Simulation summary

| compound | symmetry | case | theory | remark | result |
|---|---|---|---|---|---|
| interstitial O segregated to the Al<sub>3</sub>Sc(111)/WC-structured TaN(0001) interface with N termination of the TaN | - | 0.87 nm² of interface per solute atom, surface cell ratio 1:4, relative rotation 0°, residual TaN strain -1.6% / -1.6% | r2SCAN | not checked against measurements; an idealized interface, with no sites tried inside the TaN; the fracture surfaces are metastable; the conductor would break within itself first | free-surface segregation energy from an interstitial site in bulk Al3Sc (negative if bound) (solute on the Al3Sc fracture surface) -1.68 eV |
| D022 VNi3 | I4/mmm | (110) top surface, current in that plane and perpendicular to [1-11], single crystal with fully diffuse surfaces | r²SCAN + a Boltzmann size-effect model | not checked against measurements; its bulk resistivity comes from a calculation that missed its lab check | square-wire resistivity at 295 K (5 nm wide) 39.1 μΩ cm; square-wire resistivity at 295 K (10 nm wide) 26.0 μΩ cm; square-wire resistivity at 295 K (20 nm wide) 19.4 μΩ cm |
| first intermediate (INT1) in the aqueous reaction of H<sub>3</sub>PO<sub>4</sub> with Si(NH<sub>2</sub>)F<sub>2</sub>-NH<sub>2</sub> (silicon nitride cluster model, Si-N scission) | - | 3 further explicit waters, etchant at 1 mol/L, associative path; at this point: adduct | ωB97M-V/SMD//B3LYP-D4 | - | Si-N Wiberg bond order (bond to the leaving group) 0.91; intrinsic atomic orbital charge on the central Si 1.93 e; intrinsic atomic orbital charge on the leaving N -1.04 e; Si-O Wiberg bond order (new bond) 0.38 |
| the reaction cyclo[C(C(C)2)CHCHC(CH2)CHCH]* → cyclo[C(CC)CHCHC(CH2)CHCH]* + C* on Ru(0001) | - | - | rev-vdW-DF2 | - | C-C distance in the transition state (breaking bond) 2.39 Å; magnitude of the transition state's imaginary frequency (rigid slab) 114 cm-1; net Bader charge on the adsorbate in the transition state -1.48 e; zero-point correction to the forward barrier -0.08 eV |
| SeEt2 adsorbed on hydroxylated α-Al2O3(0001), with 15.3 bridging OH per nm² | - | molecular adsorption, coverage 0.73 nm⁻² | HSE06-D3//r²SCAN+rVV10 | not checked against measurements | adsorption energy (negative if bound) -0.81 eV |
| gaseous V(OiPr)3⁺ | - | doublet, cation of: triisopropoxovanadium | ωB97X-D3(BJ) | - | V-O distance (center to ligand) 1.687 Å; smallest O-V-O angle 117 degrees; largest O-V-O angle 118 degrees |
| nitrogen vacancy near the Si<sub>2</sub>N<sub>2</sub>O/Si(001) interface | - | site in the amorphous Si<sub>2</sub>N<sub>2</sub>O film, 3.2 Å off interface 2, CN = 3 (Si) | TASK | one site in one model; a metastable level in HSE06; the same calculation in HSE06 missed its lab check | transition level above valence band of Si (+1/0) 0.97 eV; transition level above valence band of Si (0/-1) 0.40 eV |
| Ruddlesden-Popper Sr<sub>2</sub>TiO<sub>4</sub> with 1 La_Sr + 1 Al_Ti in a supercell of 4 formula units | - | lowest arrangement found, stress-free, space group Pmm2, the ideal Ruddlesden-Popper cell's axes a ≤ b, single domain at 0 K and fixed strain | LDA | the same calculation in r2SCAN+rVV10 missed its lab check | permittivity between fields of ±1 MV/cm (along b) 47.7; polarization induced by 1 MV/cm (along b) 4.14 μC/cm²; energy density stored at 1 MV/cm (along b) 2.03 J/cm³ |